Calculated properties

cubic ordered ZnTe0.25Se0.75 (P-43m, cubic), external pressure of 4 GPa by DFT-PBE (remark: without LO-TO splitting) => ω_max(Γ) 217 cm^-1
ZrHf2C2N (P3m1) by MACE-MPA-0 (machine-learned potential) (remark: without LO-TO splitting) => ω_max(Γ) 591 cm^-1
trigonal ordered InP0.25As0.5Sb0.25 (P3m1, trigonal) by DFT-r2SCAN (remark: without LO-TO splitting) => ω_max(Γ) 310 cm^-1
Pb3HfZrRuO9 (P3m1) by MACE-MPA-0 (machine-learned potential) (remark: without LO-TO splitting) => ω_max(Γ) 735 cm^-1